We ran LDA on a free-standing 2D crystal of TiS<sub>2</sub> (P6<sub>3</sub>mc) (1-layer slab) (remark: doubtful: it includes the strain energy of another functional's geometry) and found that its heat of formation is -1.41 eV atom⁻¹.
When a neutral Ag vacancy (site 2 of 2) in LiAg<sub>2</sub>BiCl<sub>6</sub> (R3) (30-site supercell) is calculated with mBEEF, the net spin magnetic moment per cell is 1 μB and the largest atomic spin magnetic moment is 0.155 μB.
When BaAgSbSe3 (P21/m) is calculated with WC (remark: doubtful: it includes the strain energy of another functional's geometry), the heat of formation is -0.82 eV atom⁻¹.
We ran LDA on a free-standing 2D crystal of PdSe<sub>6</sub>I<sub>2</sub> (P-1) (2L) and found that its valence band maximum below the vacuum level is 5.56 eV.
We ran r2SCAN on neutral antisite Rh on the Ga sublattice in Li<sub>2</sub>RhGa (F-43m) (32-site supercell) and found that its average nearest-neighbor outward relaxation at the defect site is 0.007 angstrom and its largest host-atom relaxation distance is 0.043 angstrom.
When Ga substituting for Ni in CuAl2-type Ta2Ni (I4/mcm) (1 in 8) is calculated with r2SCAN, the mean density of states in a window of roughly ±0.4 eV centred on E<sub>F</sub> is 0.822 states/eV per atom.
When neutral antisite Pt on the Pd sublattice (site 3 of 3) in Fe<sub>4</sub>PtPd<sub>3</sub> (Pmma) (32-site supercell, all Δμ = 0 relative to the elemental phases) is calculated with PBEsol, the defect formation enthalpy ΔH<sub>f</sub> is -0.33 eV.
We ran LDA on Nb at the Cd position in wurtz-stannite Ag<sub>2</sub>CdSiS<sub>4</sub> (1 out of 4) and found that its net spin magnetic moment per cell is 0.993 μB and its largest atomic spin magnetic moment is 0.724 μB.
When Al at the Si position (site 1 of 2) in PtPdSi<sub>2</sub> (P2<sub>1</sub>/m) (with 6.25% aluminum and -2% equibiaxial strain parallel to (100) in the ordered crystal's frame) is calculated with PBEsol, the mean density of states in a window of roughly ±0.4 eV centred on E<sub>F</sub> is 0.235 states/eV per atom.
We ran r2SCAN on the (100) surface of Ir<sub>3</sub>Rh (I4/mmm) (thickness t = 7.6 Å) and found that its E<sub>surf</sub> is 3.11 J m-2.
When a neutral Pt vacancy (site 2 of 2) in ordered TiPtS<sub>1.5</sub>Se<sub>2.5</sub> (Pm) (24-site supercell, all Δμ = 0 relative to the elemental phases) is calculated with r²SCAN+D3(BJ)-ATM+SOC (remark: doubtful: it includes the strain energy of another functional's geometry), the defect formation enthalpy ΔH<sub>f</sub> is 4.00 eV.
When ScRuPtSn (I-4m2) is calculated with PET-OMat-S (machine-learned potential) (remark: without LO-TO splitting), the highest-frequency Γ mode without LO–TO splitting is 254 cm^-1.
We ran WC on a neutral native C interstitial in Hf<sub>3</sub>NbAl<sub>2</sub>C<sub>2</sub> (P3m1) (32-site supercell) and found that its mean density of states in a window of roughly ±0.4 eV centred on E<sub>F</sub> is 0.371 states/eV per atom.
We ran PBEsol on Nb<sub>3</sub>Ru<sub>4</sub>Al (P4/mmm) and found that its mean density of states in a window of roughly ±0.2 eV centred on E<sub>F</sub> is 0.756 states/eV per atom, its polycrystalline shear modulus in the Voigt-Reuss-Hill approximation is 87.02 GPa, its polycrystalline Young's modulus (Hill) is 233.1 GPa, its elastic stiffness constant C<sub>11</sub> is 379.7 GPa, its elastic stiffness constant C<sub>12</sub> is 164.3 GPa and its elastic stiffness constant C<sub>13</sub> is 191.6 GPa.
We ran r2SCAN on Br at the S position in a sheet of YZnPS (1 out of 8) and found that its a-axis lattice constant is 4.041 angstrom, its vertical distance between the top and bottom atoms is 9.673 angstrom, its average distance from the impurity site to the 3 nearest atoms is 2.906 angstrom and its per-atom area change ΔA/A<sub>0</sub> is 0.887 %.
We ran r2SCAN on Ag<sub>9</sub>GaSn<sub>17</sub> (I4mm) and found that its mean density of states in a window of roughly ±0.4 eV centred on E<sub>F</sub> is 0.369 states/eV per atom.
When a neutral Nb vacancy (site 3 of 3) in Nb<sub>10</sub>Ge<sub>7</sub> (P-31m) (34-site supercell) is calculated with PBEsol, the mean density of states in a window of roughly ±0.4 eV centred on E<sub>F</sub> is 0.525 states/eV per atom.
When a (111) film of Cr2Pt6B (about 14 Å thick (on the ordered crystal's own axes), with Mo for the outermost Cr) is calculated with r2SCAN, the mean density of states in a window of roughly ±0.2 eV centred on E<sub>F</sub> is 0.694 states/eV per atom, the degree of spin polarisation around E<sub>F</sub> is 62.02 % and the largest atomic spin magnetic moment is 3.689 μB.
When the (100) surface of Hg<sub>3</sub>SSe<sub>2</sub> (Cmc2<sub>1</sub>) (thickness t = 19.2 Å) is calculated with r2SCAN, the E<sub>surf</sub> is 0.16 J m-2.
We ran PBEsol on MgAs4 (P21/c) and found that its heat of formation is -0.19 eV atom⁻¹. Experimentally, MgAs4 (P41212) has a formation enthalpy of -126 kJ/mol (298 K).
When CsSbF4 (C2) is calculated with LDA (remark: doubtful: it relaxed to a cell whose proportions differ from the given one's by over 8%), the hole effective mass m<sub>h</sub>* harmonically averaged over directions is 5.902 m_e.
We ran r2SCAN on neutral antisite Cr on the Mg sublattice (next to 1 Cr, 1 Ga and 10 Mg) in Mg<sub>14</sub>CrGa (P-6m2) (32-site supercell) and found that its mean density of states in a window of roughly ±0.4 eV centred on E<sub>F</sub> is 0.359 states/eV per atom, its degree of spin polarisation around E<sub>F</sub> is -6.28 %, its net spin magnetic moment per cell is 12.59 μB and its largest atomic spin magnetic moment is 4.219 μB.
We ran optB88-vdW on CaCoNiGe<sub>2</sub> (I-4m2) and found that its magnetic moment is 0.14 μB per atom.
We ran PBEsol on the (11-20) surface of Mg2Zn3S4Te (R3m) (7.9 Å film) and found that its electron affinity is 3.54 eV.